With RPBE on r²SCAN+rVV10 geometries, we obtain for a single Cu adatom on suspended graphene containing a H-passivated divacancy, one H on each of its 4 edge atoms (remark: not checked against measurements) a barrier to pass through the sheet from where it lands of 1.12 eV.
Calculations on gaseous TiCl2(NEtMe) (name: dichloro(ethylmethylamido)titanium) with binary-encounter-Bethe (BEB) theory on Hartree-Fock orbitals with an ωB97M-V threshold (remark: not checked against measurements; Hartree-Fock's electronic state may differ from DFT's) yield a total electron-impact ionization cross section at 50 eV of 17.9 Å², a total electron-impact ionization cross section at 70 eV of 19.0 Å², a total electron-impact ionization cross section at 100 eV of 18.6 Å², a total electron-impact ionization cross section at 200 eV of 14.9 Å², a total electron-impact ionization cross section at 500 eV of 8.75 Å² and a total electron-impact ionization cross section at 1000 eV of 5.31 Å².
With GGA-PBEsol, we obtain for B-substituted wurtzite AlN (4.17% cation-site substitution) ((0001) film at +1% biaxial strain, one quasi-random Al46B2N48 cell) (remark: not checked against measurements) a longitudinal sound speed along c at open circuit of 10.69 km/s.
Calculations on Al13 Ba7 in P-3m1, no. 164 (r2SCAN structure) with r²SCAN+SOC + Boltzmann transport with a constant mean free path (remark: the same calculation in r2SCAN missed its lab check; so anisotropic that a polycrystal's value can lie far from the mean) yield an apparent carrier density from the size of the mean Hall coefficient at 295 K of 1.05 ×10²² cm⁻³ and a Hall mobility at 295 K per nm of mean free path of 1.82 cm²/(V s).
Calculations on the reaction Al(HCOO)2* + F* + HCOOH(g) → Al(HCOO)3* + HF(g) at a top Al atom (originally bonded to 3 O and 3 F) on fluorinated α-Al2O3(0001), with 15.3 F per nm² (1.37 nm² cell) with RPBE//r²SCAN+rVV10 (remark: not checked against measurements) yield a reaction energy of the ligand's uptake of 0.60 eV.
Calculations on an unsupported (100) nanosheet comprising 8 cationic layers of t-HfO2 (P42/nmc) (indexed on a 3.6 × 3.6 × 5.2 Å cell, with 1 × (O added as a peroxide) on each face per 37 Å² cell) with r²SCAN+rVV10 (remark: the same calculation in HSE06 missed its lab check; it may have no barrier to the lower form; only metastable; the k-mesh can miss a band edge) yield an ionisation energy (from the bulk band edge, mean of both faces) of 7.07 eV.
Calculations on tricarbonyl(trimethylenemethane)ruthenium adsorbed on a full inhibitor layer of 3-hexyne (bound by hexyne → C6H9* + ½ H2; 3.3 per nm²), less one molecule per cell, on Mo(110) (clean surface) (1.54 nm² cell) with r²SCAN+rVV10 (remark: not checked against measurements) yield a molecular adsorption energy (negative if bound) of -1.75 eV.
Calculations on Ge on Dy's site in Dy2O3 in Ia-3 (on the 8a site with 6 O neighbours at a mean 2.28 Å) with r²SCAN with HSE06 band edges (remark: this method missed its lab check) yield a highest stable charge of 1 e and a lowest stable charge of -1 e.
With DFT-LDA, we obtain for cubic zinc-blende AlN with 25% of the cations substituted by Zn and 25% by Zr (stress-free, one quasi-random Al24Zn12Zr12N48 cell) (remark: not checked against measurements) a lattice constant a of 4.531 Å.
With optB88-vdW//rev-vdW-DF2, we obtain for C2H2 adsorbed on an aluminum-terminated γ-TiAl(110) slab (remark: the same calculation in rev-vdW-DF2 missed its lab check on binding energies) a harmonic free energy of adsorption at 10 Pa (200 °C) of -1.36 eV, a harmonic free energy of adsorption at 10 Pa (300 °C) of -1.11 eV and a harmonic free energy of adsorption at 10 Pa (400 °C) of -0.85 eV.
Calculations on HN(CH3)2/HfSi(210) (Si termination, lattice parameters b < c < a) with r²SCAN+rVV10//rev-vdW-DF2 (remark: the same calculation in rev-vdW-DF2 missed its lab check) yield an adsorption energy (negative if bound) of -1.65 eV and a formation energy (against CH4(g), NH3(g) and H2(g)) of 0.46 eV.
With LAK on r²SCAN+rVV10 geometries, we obtain for 2H-MoSe2 (P63/mmc) with a substitutional Ta_Mo density of 6.7×10²⁰ cm⁻³ (4.17% of the Mo sublattice) (bulk layered crystal, periodic array of neutral dopants, at the undoped r2SCAN+rVV10 lattice, no spin-orbit coupling) (remark: not checked against measurements; the sampled k-points may miss some valleys) a Fermi level below the valence band edge (undoped host with as many holes in jellium) of 0.293 eV.